Simulation summary

monoclinic zirconia (#14), Al substituting for Zr adjacent to N substituting for O, charge -1, spin 1/2, on the O site with 3 Zr at a mean 2.09 Å, about C1 symmetry, nucleus: Zr with 6 O at 2.04 to 2.29 Å and 1 N at 2.20 Å, 2.2 Å from the atom with the most spin by HSE06 (remark: this charge is never the stable one; the isotropic part is numerically unsure by about 3 MHz; the isotropic part lacks core polarization) => smallest-magnitude principal value of the ⁹¹Zr hyperfine tensor 13.7 MHz, ⁹¹Zr principal hyperfine coupling constant of intermediate magnitude 16.9 MHz, zirconium-91 principal hyperfine coupling (largest in magnitude) 17.9 MHz
HZO (#7), C substituting for O adjacent to W substituting for Hf, polar orthorhombic phase, Hf and Zr in alternate (001) planes, charge -1, spin 1/2, on the O site with 1 Hf and 2 Zr at a mean 2.11 Å, about C1 symmetry, nucleus: Zr with 6 O at 2.10 to 2.28 Å and 1 C at 2.15 Å, 3.53 Å from the atom with the most spin by HSE06 (remark: hardly checked against measurements for such a metal; the isotropic part is numerically unsure by about 3 MHz; the isotropic part lacks core polarization) => smallest-magnitude principal value of the ⁹¹Zr hyperfine tensor 6.86 MHz, ⁹¹Zr principal hyperfine coupling constant of intermediate magnitude 7.47 MHz, zirconium-91 principal hyperfine coupling (largest in magnitude) 10.1 MHz